DFT results

We ran r²SCAN on HSE06 geometries on B on Ga's site next to interstitial N in wurtzite GaN [P63mc] (charge +2, spin 1/2, about Cs symmetry, nucleus: Ga with 4 N at 1.91 to 1.94 Å, 4.05 Å from the atom with the most spin) and found that its ⁶⁹Ga quadrupole coupling constant is 13.1 MHz and its Voronoi spin population of the atom is 0.004 electrons.